Calculated properties

Formula	Symmetry	Case	Functional	Unit-cell parameter a [Å]	Cell parameter along the c axis [Å]	Calculated density [g cm⁻³]	Mean nearest-neighbour distance [Å]	Minimum first-shell coordination distance d_min of Si [Å]	Distance from silicon to the furthest atom in its first coordination sphere [Å]	observed
Fe5B2Si	I4/mcm, tetragonal	biaxial ε_∥ = -2.4%, (001) plane	DFT (PBE)	5.375	10.57	7.157	2.082	2.334	2.642	unstrained Fe5B2Si (Cr5B3 type, I4/mcm): a = 5.54, c = 10.32 Å